r2SCAN meta-GGA gives tetragonal Y<sub>5</sub>InSn<sub>2</sub> (No. 140) an average Bader volume of Y of 20.3 Å^3, an average Bader volume of In of 48.7 Å^3 and an average Bader volume of Sn of 39.4 Å^3.
r2SCAN meta-GGA gives tetragonal LaMn<sub>4</sub>Si<sub>2</sub> (No. 136) an average Bader volume of La of 21.1 Å^3, an average Bader volume of Mn of 14.5 Å^3 and an average Bader volume of Si of 21.3 Å^3.
r2SCAN meta-GGA predicts that orthorhombic CaAu<sub>5</sub>Ge<sub>2</sub> (No. 71) has an average Bader volume of Ca of 14.8 Å^3, an average Bader volume of Au of 22.4 Å^3 and an average Bader volume of Ge of 16.5 Å^3.
r2SCAN meta-GGA gives tetragonal ordered Mg<sub>0.5</sub>Zn<sub>2.5</sub>Ti<sub>2</sub> (No. 123) an average Bader volume of Mg of 6.2 Å^3, an average Bader volume of Ti of 12.3 Å^3 and an average Bader volume of Zn of 20.2 Å^3.